DFT results

Task: estimate the r²SCAN with HSE06's shift result for melt-quenched amorphous (Al$_{2}$O$_{3}$)$_{0.622}$(TiO$_{2}$)$_{0.218}$(Ta$_{2}$O$_{5}$)$_{0.059}$(ZrO$_{2}$)$_{0.101}$ (remark: a learned potential made the glass).
Answer: computed Tauc gap 4.40 eV and refractive index at 633 nm 1.861

Task: estimate the r²SCAN with HSE06's shift result for melt-quenched amorphous Al$_{0.38}$Hf$_{0.33}$Si$_{0.29}$O$_{1.68}$N$_{0.09}$ (remark: a learned potential made the glass).
Answer: computed Tauc gap 5.56 eV and refractive index at 633 nm 1.799

Task: estimate the r²SCAN with HSE06's shift result for amorphous Si69Zr21Y10 oxynitride with 61% N (remark: a learned potential made the glass).
Answer: computed Tauc gap 3.74 eV and refractive index at 633 nm 2.073

Task: estimate the r²SCAN with HSE06's shift result for melt-quenched amorphous Al$_{0.53}$Si$_{0.39}$B$_{0.08}$O$_{0.96}$N$_{0.49}$ (remark: a learned potential made the glass).
Answer: computed Tauc gap 5.34 eV and refractive index at 633 nm 1.758

Q: What does r²SCAN with HSE06's shift give for melt-quenched amorphous (La$_{2}$O$_{3}$)$_{0.471}$(HfO$_{2}$)$_{0.529}$ (remark: a learned potential made the glass)?
A: The computed Tauc gap is 5.24 eV and the refractive index at 633 nm is 2.071.

Task: estimate the r²SCAN with HSE06's shift result for melt-quenched amorphous Si$_{0.9}$Zr$_{0.1}$O$_{0.14}$N$_{1.24}$ (remark: a learned potential made the glass).
Answer: computed Tauc gap 3.47 eV and refractive index at 633 nm 2.098

Task: estimate the r²SCAN with HSE06's shift result for amorphous Hf55Si36La9 oxide (remark: a learned potential made the glass).
Answer: computed Tauc gap 5.83 eV and refractive index at 633 nm 1.859

Q: What does r²SCAN with HSE06's shift give for melt-quenched amorphous ZrO$_{2}$–TiO$_{2}$ (58 mol% ZrO$_{2}$, 42 mol% TiO$_{2}$) (remark: a learned potential made the glass)?
A: The computed Tauc gap is 4.23 eV and the refractive index at 633 nm is 2.314.